Computed values

| Crystal | Symmetry | System | Functional | Defect formation energy at the valence band maximum (q = +1) [eV] | Defect formation energy at the valence band maximum (q = 0) [eV] | Defect formation energy at the valence band maximum (q = -1) [eV] |
|---|---|---|---|---|---|---|
| BaP$_{10}$ | Cmc2$_1$ | substitutional Ge impurity at the P site, 4a site (0, 0.41, 0.22), most favorable growth conditions for the defect | r²SCAN with HSE06 band edges | 0.36 | 0.96 | 1.79 |